{"formula": "hexagonal La2O3", "sg": "P-3m1", "case": "Zr on La's site, charge 0, spin 1/2, about Cs symmetry, nucleus: La with 7 O at 2.34 to 2.77 Å, 6.4 Å from the atom with the most spin, mean of 2 alike", "xc": "DD-PBE0 on HSE06 geometries", "remark": "hardly checked against measurements for such a metal; this charge is never the stable one; the isotropic part lacks core polarization", "isotropic part of the ¹³⁹La hyperfine tensor [MHz]": 12.4, "anisotropic HF constant b of ¹³⁹La (defined by A∥ = a + 2b) [MHz]": -0.23}